Simulation summary

Within PBEsol ΔSCF on r²SCAN+rVV10 geometries, a C atom (in C2H6GaO; bonded to 3 H and C) of the adsorbed product of the step O-GaEt2* + H2O → O-GaEt(OH)* + C2H6 (earlier: GaEt3 binds at O-H and loses Et as C2H6) on OH-terminated bixbyite In₂O₃(111) with a bridging OH density of 3.4 nm⁻² (surface coverage 0.56 nm⁻²) (remark: its lab check passed, but had no case like this; the product may have lower forms) is found to have a BE(C 1s) relative to E_vac of the surface prior to adsorption (single-line experimental calibration) of 289.01 eV.